We ran r2SCAN on Cr2GaC (P63/mmc) and found that its Cr 3d projected DOS at the Fermi level (states/eV per Cr atom) is 0.60, its Ga 4s projected DOS at the Fermi level (states/eV per Ga atom) is 0.009, its Ga 4p projected DOS at the Fermi level (states/eV per Ga atom) is 0.14 and its C 2p projected DOS at the Fermi level (states/eV per C atom) is 0.083.
We ran r2SCAN on tetragonal TaV₂Au₂ (#139) and found that its minimum tantalum–vanadium bond distance d_min is 2.74 angstrom and its minimum vanadium–gold bond distance d_min is 2.75 angstrom.
We ran r2SCAN+rVV10 on C23H19N3S2 (C2) and found that its electron DOS mass mde is 3.1 m_e, its effective density of states for electrons at T = 300 K is 1.4e+20 cm⁻³, its gap to the next-higher conduction band is 0.30 eV, its effective mass of a hole (m*h) is 18 m_e, its hole density-of-states effective mass is 14 m_e and its valence band effective density of states Nv at 300 K is 1.3e+21 cm⁻³.
When Ca8Ag2Sn (C2/m) is calculated with r2SCAN, the R(450 nm) is 53 %, the R(550 nm) is 56 %, the R(633 nm) is 63 % and the R(650 nm) is 64 %.
When triclinic NaScGe₂Cl₈ (#2) is calculated with r2SCAN+rVV10, the volume is 25.7 Å3/atom.
When rhombohedral Ti₂SbS (#160) is calculated with r2SCAN, the modulus of the sulfur nuclear quadrupole coupling e²Qq/h is 1.43 MHz and the highest-frequency S NQR line is 0.714 MHz.
We ran HSE06 on monoclinic RbAg₂F₅ (#15) and found that its calculated smallest direct band-gap energy Eg,dir is 2.54 eV.
We ran r2SCAN on Y4PtZn3 (P4/mmm) and found that its shear modulus μ is 37.9 GPa, its Young's modulus is 97.3 GPa, its Poisson's ratio (μ) is 0.28, its ρ is 6.98 g/cm^3, its K is 74.4 GPa and its universal anisotropy index A^U is 0.32.